Simulation summary

crystal  space group  system  functional  remark  result
RhCo4  I4/mmm  -  MACE-MPA-0 (machine-learned potential)  -  elastic constant C44 145.1 GPa; Poisson's ratio (Hill average) 0.289; longitudinal speed of sound in a polycrystal 6.035 km/s; transverse speed of sound in a polycrystal 3.288 km/s; elastic Debye temperature 480.6 K
K2TeCl4I2  I4/mmm, no. 139  -  HSE06  -  computed band gap 2.23 eV
2H β-gallium monoselenide  -  Bi substituting for Se (Bi_{Se}), site fraction 1/16  PBEsol+D3(BJ)  doubtful  net spin moment of the cell 0.356 μB; largest spin moment on one atom 0.071 μB
InGa2AsSb2  Imm2  -  HSE06  -  volume 28.7 Å³/atom